Computed values

F2 adsorbed on the hydroxylated monoclinic HfO2 (001) surface (7.6 bridging OH/nm²), coverage 0.95 per nm², reacted: split into 2 × F (on Hf), 1 F-F bond opened by r2SCAN+rVV10 (remark: not checked against measurements; other products may be lower) -> reactive chemisorption energy, gas-phase reference (negative = exothermic) -4.22 eV
acetylacetone (enol) adsorbed on hydroxylated α-Al2O3(1-102), with 4.1 terminal OH and 4.1 bridging OH per nm², coverage 0.82 per nm², reacted: split into C5H7O2 (on Al) and H (on O), 1 O-H bond opened by RPBE-D3//r2SCAN+rVV10 (remark: not checked against measurements; other products may be lower) -> reactive chemisorption energy, gas-phase reference (negative = exothermic) -1.47 eV
SiH3(NMe2) adsorbed on bare Si(111), with adatoms and rest atoms (2×2), coverage 0.65 per nm², reacted: split into SiH3 (on Si) and C2H6N (on Si), 1 Si-N bond opened by r2SCAN+rVV10 (remark: this method missed its lab check; other products may be lower) -> reactive chemisorption energy, gas-phase reference (negative = exothermic) -2.11 eV
CF2 adsorption complex on hydroxylated m-ZrO2(-111) (2.3 terminal OH/nm², 2.3 bridging OH/nm², 2.3 H2O/nm²), coverage 0.75 per nm², reacted: CHF2 (with H from the surface, on O and Zr) by ωB97M-V//r2SCAN+rVV10 (remark: not checked against measurements; other products may be lower) -> reactive chemisorption energy, gas-phase reference (negative = exothermic) -3.21 eV
Hf(NMe2)4 adsorbed on fluorinated anatase TiO2(001), with 4.7 terminal F per nm², coverage 0.78 per nm², reacted: split into HfC6H18N3 (on F, O and Ti) and C2H6N (on Ti), 1 Hf-N bond opened by HSE06-D3//r2SCAN+rVV10 (remark: not checked against measurements; the real surface's reconstruction is left out; other products may be lower) -> reactive chemisorption energy, gas-phase reference (negative = exothermic) -3.28 eV
hexafluorobutadiene adsorbed on GaN(0001), with OH on three in four of the top Ga atoms and H2O on the rest, coverage 0.95 per nm², reacted: split into C4H2OF5 (with H2O from the surface, on O) and F (on Ga), 1 C-F bond opened by ωB97M-V//r2SCAN+rVV10 (remark: not checked against measurements; the slab has an unscreened polarization field; the surface is metastable, as it has a lower form; other products may be lower) -> reactive chemisorption energy, gas-phase reference (negative = exothermic) -2.92 eV
O2 adsorbed on amorphous Si3N4 with 4.3 F and 4.3 NH per nm², coverage 0.86 per nm², reacted: split into O (on N) and O (on Si), 1 O-O bond opened by r2SCAN+rVV10 (remark: not checked against measurements; one small patch, and a learned potential made the glass; the surface is metastable, as it has a lower form; other products may be lower) -> reactive chemisorption energy, gas-phase reference (negative = exothermic) -0.25 eV
hexafluoroacetylacetone (enol) adsorbed on Ge(100)-(2×1), with one OH and one H on each dimer, and every OH on the same side of the row, coverage 0.78 per nm², reacted: C5H3O3F6 (with OH from the surface, on Ge) by RPBE-D3//r2SCAN+rVV10 (remark: not checked against measurements; other products may be lower) -> reactive chemisorption energy, gas-phase reference (negative = exothermic) -0.39 eV